First-principles data

tetragonal cesium erbium sulfide (CsErS4) [P4/nbm, tetragonal] by DFT-PBEsol (remark: not the ground state) => ΔH_f -1.26 eV atom⁻¹
NbO2, neutral Nb vacancy in a sheet, under +1% of biaxial strain in its plane, 36-atom cell, Nb-rich by MACE-MPA-0 (machine-learned potential) => E_f 3.83 eV
tetragonal zinc indium selenide (ZnIn2Se4) [I-4, tetragonal], neutral indium monovacancy (VIn) (site 2 of 2), biaxial ε_∥ = -1% on (001), 35 atoms/cell by DFT-PBEsol => avg. 1NN radial relaxation around the defect (+ outward, − inward) -0.685 Å, largest displacement magnitude among host-lattice atoms 0.881 Å
hexagonal La3Si3Sb [P-6m2, hexagonal] by DFT (LDA) => N(E) within ~0.4 eV of E_F 0.524 states/eV per atom
MgZnO2, (11-20) film, about 8 Å thick ({110} on the underlying cubic axes) by DFT-PBEsol => electron affinity 3.60 eV
trigonal GaInAsBi (11-20) [P3m1, trigonal], 4.3 Å thick film by DFT-PBEsol => IP 4.85 eV
bismuth arsenide (BiAs), (100) slab, about 11 Å thick, with phosphorus in place of the outermost arsenic by DFT-PBE => N(E) within ~0.2 eV of E_F 0.169 states/eV per atom
ZrTiPt2Se4Te4, sheet by DFT (LDA) (remark: doubtful) => electron affinity 4.79 eV